According to PBEsol + Landauer transport, the Σ41 (910)[001] symmetric tilt grain boundary in fcc Ir (remark: the same calculation in r2SCAN missed its lab check) has a Sharvin-corrected specific resistance of 0.378 fΩ m², a mean electron reflection probability of 43.6 % and a G/A (Landauer) of 1.153 ×10¹⁵ S/m².